Computed values

## α-Al2O3 [R-3c], Fe_i center, charge +1, spin 3/2, about Ci symmetry, nucleus: Al with 6 O at 1.84 to 1.97 Å, 3.68 Å from the atom with the most spin, mean of 2 alike
HSE06 results
remark: the isotropic part lacks core polarization
isotropic ²⁷Al hyperfine coupling a: 1.51 MHz
axial ²⁷Al hyperfine coupling b (A∥ = a + 2b): 0.46 MHz

## wurtzite AlN, As_N center, charge +2, spin 1, about Cs symmetry, nucleus: Al with 3 N at 1.83 to 1.85 Å and 1 As at 2.37 Å, 2.37 Å from the atom with the most spin, mean of 2 alike
HSE06 results
remark: the isotropic part lacks core polarization
isotropic ²⁷Al hyperfine coupling a: -9.14 MHz
axial ²⁷Al hyperfine coupling b (A∥ = a + 2b): 5.20 MHz